Simulation summary

Within r2SCAN+D3(BJ), Ga3P3H2 (space group R3m) is found to have a m_e* of 0.21 m₀.
SnTiZr2O8 (space group I-4m2) was studied in DFT-r2SCAN, where its m_e* equals 0.79 m₀.